crystal & symmetry & system & theory & remark & result & experiment \\
\hline
CHCHC* on Ru(0001) & - & - & optB88-vdW//rev-vdW-DF2 & the same calculation in rev-vdW-DF2 missed its lab check & reaction energy of formation from gaseous CH4 and gaseous H2 2.69 eV & - \\
TaGa3 & I4/mmm, no. 139 & - & PBEsol & - & unit-cell edge length a 3.777 Å; cell length c 8.636 Å & a = 3.796, c = 8.704 Å (D022) \\
4H-SiC(0001), with one OH on each top Si atom & - & ordered monolayer of the silanetriol C8H20O3Si (O-H* + R-Si(OH)3 → O-Si(OH)2R* + H2O, R = octyl), 4.88 molecules per nm², 2 per cell & rev-vdW-DF2 & on the hexagonally stacked one of this polytype's two terraces; the silanes aren't cross-linked & n(gauche) for the tail bonds 0 per cell; avg. no. of bonds to substrate 1 per molecule; average Si–O bond length (molecule–surface) 1.69 Å & - \\
a-InGaZnO (In:Ga:Zn = 3:2:1) & - & In atom (with a share of the trapped electrons; neighbours O at 2.16, 2.21 and 2.46 Å; nearest metal Ga at 3.00 Å; 1.43 Å from the defect) at an O vacancy (charge 0; the missing O was bonded to 3 In and 1 Ga; nearest metals In at 1.4 Å, Ga at 2.1 Å, In at 2.3 Å, In at 2.6 Å and Zn at 3.3 Å) & LAK ΔSCF on r2SCAN geometries & not checked against measurements; a learned potential made the glass; it may ionize in a larger cell & EB(In 3d) − ⟨EB(In 3d, defect-free film)⟩ -0.36 eV & - \\
pristine Co(0001) & - & surface Co atom (bonded to 9 Co, and to F of the adsorbate; 0.1 Å above the adsorbate-free surface's top heavy atom; one of 5 alike) beside the adsorbed product of the step MoF6 → MoF5* + F*, coverage 1.19 per nm² & RPBE ΔSCF on r2SCAN+rVV10 geometries & its lab check passed, but had no case like this; the product may have lower forms; about the mean of a spin-split line & ΔEB(Co 2p3/2) relative to the substrate line -0.12 eV & - \\
the reaction Mo(NH2)F3* → Mo(NH2)F2* + F* on Mo/N-terminated β-Mo2N(001) & - & - & r2SCAN+rVV10//rev-vdW-DF2 & this method puts whole depositions too far uphill; may include the slab's own magnetism & ΔE_rxn (species adsorbed separately) 0.65 eV & - \\
HfO2 & Pca21, no. 29 & substitutional C on the O site adjacent to a missing O atom (C_O–v_O), charge -1, spin 1/2, on the O site with 3 Hf at a mean 2.10 Å and the O site with 4 Hf at a mean 2.18 Å, about C1 symmetry, nucleus: Hf with 6 O at 2.09 to 2.29 Å and 1 C at 2.13 Å, 6.33 Å from the atom with the most spin & HSE06 & hardly checked against measurements for such a metal; this charge is never the stable one; the electron may be partly the host's own; the orbital term is left out, and may be large; the isotropic part lacks core polarization & ¹⁷⁷Hf A-tensor eigenvalue of smallest magnitude 42.9 MHz; ¹⁷⁷Hf HFC principal value Aii (second largest in magnitude) 43.9 MHz; ¹⁷⁷Hf principal hyperfine coupling constant (largest in magnitude) 48.0 MHz & - \\
N on O's site in amorphous In-Ga-Zn oxide (In:Ga:Zn = 3:1:2) & - & at an O site originally bonded to Ga at 1.85 Å, Zn at 2.02 Å, Zn at 2.05 Å, In at 2.11 Å, Fermi level at the conduction band minimum, against ½N2 and ½O2 & HSE06 (relaxed in HSE06) & a learned potential made the glass; not checked against measurements, and a related check on crystals missed; one site in one model; includes a lasting rearrangement of the glass & formation energy at charge +1 5.05 eV & - \\
pristine Ir(111) & - & Cl atom (in Cl2Ti; bonded to Ti, and to Ir of the surface) of the adsorbed product of the step TiCl3* → TiCl2* + Cl* (earlier: TiCl4 dissociates at its bond to Cl), coverage 0.98 per nm² & r2SCAN+rVV10 & the product may have lower forms & bond length d(Cl-Ti) 2.31 Å; Cl–Ir bond length to the surface 2.53 Å; height above the topmost non-hydrogen atom of the adsorbate-free surface 2.6 Å & - \\
gas-phase ligand exchange MoH2Cp2 + AlH3 → MoH3Cp + AlH2Cp & - & - & transition-state theory with Eckart tunneling on PBE0-D3(BJ)//ωB97X-D3(BJ) & not checked against measurements; in ωB97M-V at 300 °C it's limited by the products' separation, so only an upper bound; needs a change of spin, so may be far slower & base-10 logarithm of the bimolecular rate constant in cm³ molecule⁻¹ s⁻¹ for the triplet path at 100 °C in the high-pressure limit -37.8; base-10 logarithm of the bimolecular rate constant in cm³ molecule⁻¹ s⁻¹ for the triplet path at 200 °C in the high-pressure limit -30.8; base-10 logarithm of the bimolecular rate constant in cm³ molecule⁻¹ s⁻¹ for the triplet path at 300 °C in the high-pressure limit -26.2; base-10 logarithm of the bimolecular rate constant in cm³ molecule⁻¹ s⁻¹ for the triplet path at 400 °C in the high-pressure limit -23.0 & - \\
gas-phase ion-pair formation e⁻ + RhMe(CO)4 → RhMe(CO)3⁻ + CO⁺ + e⁻ & - & - & ωB97M-V//ωB97X-D3(BJ) & not checked against measurements & thermochemical onset at 0 K 13.82 eV & - \\
the first transition state in the aqueous cleavage of the Si-Si bond of SiH2(OH)-Si(SiH3)3 (a cluster model of silicon) by HF2⁻ & - & 3 further explicit waters, etchant at 1 mol/L, associative path; at this point: Si-F forms and 2 H transfers & ωB97M-V/SMD//B3LYP-D4 & - & Wiberg index of the scissile Si–Si bond to the leaving group 0.91; q_IAO(central Si) 0.93 e; IAO-derived partial atomic charge on the Si being displaced -0.22 e; Wiberg bond order of the Si–F bond being formed 0.20 & - \\